a single Cu adatom on Co(0001) with Ru in a quarter of its top layer by RPBE (remark: the added element's arrangement is assumed) => shortest distance to an Co atom at the most stable adsorption site 2.43 angstrom, adatom z coordinate at its ground-state site, with the clean surface's topmost atom at z = 0 1.82 angstrom, q$_{Bader}$ at the most stable adsorption site 0.05 e, unsigned Hirshfeld spin moment of the adatom in its ground-state adsorption site 0.07 Bohr magnetons